Simulation summary

We ran PBEsol on CoAuCu2Sn4 [P2/m] (-3% biaxial strain in the (001) plane) and found that its lattice parameter along the a axis is 5.021 Å, its cell parameter along the b axis is 3.967 Å, its c-axis lattice parameter is 7.352 Å, its theoretical density is 9.729 g/cm^3, its mean nearest-neighbor separation is 2.562 Å and its shortest Au–X distance (X in the first shell) is 2.510 Å.

When LaYH6O6 [P-6, hexagonal] (under biaxial strain of -2.4% in the (0001) plane) is calculated with r2SCAN, the lattice parameter along the a axis is 6.259 Å, the c-axis lattice parameter is 3.742 Å, the theoretical density is 4.315 g/cm^3, the mean nearest-neighbor separation is 1.175 Å, the shortest La–X distance (X in the first shell) is 2.484 Å and the distance from lanthanum to the furthest atom in its first coordination sphere is 2.556 Å.

We ran PBE on zinc-blende InSb [F-43m] (at 8 GPa) and found that its lattice parameter along the a axis is 6.313 Å, its theoretical density is 6.245 g/cm^3, its mean nearest-neighbor separation is 2.734 Å, its shortest In–X distance (X in the first shell) is 2.734 Å, its distance from indium to the furthest atom in its first coordination sphere is 2.734 Å and its dilatation ΔV/V is -14.06 %. When InSb (F-43m) at ambient pressure is measured, a = 6.479 Å (298 K) and the density is 5.775 g/cm³ (298 K).

When Ti2WSi2Ge4 [C2, monoclinic] (+2.4% [010] uniaxial strain) is calculated with r2SCAN, the lattice parameter along the a axis is 4.806 Å, the cell parameter along the b axis is 8.575 Å, the c-axis lattice parameter is 6.605 Å, the theoretical density is 7.642 g/cm^3, the mean nearest-neighbor separation is 2.596 Å and the shortest W–X distance (X in the first shell) is 2.597 Å.